First-principles data

cubic scandia, hydrogen interstitial neighboring an oxygen vacancy defect, charge -1, C1 symmetry; r²SCAN; average H–Sc bond length (2 bonds of the defect H, 80-site supercell, single k-point): 1.978 Å; net integrated spin magnetization: 0 Bohr magnetons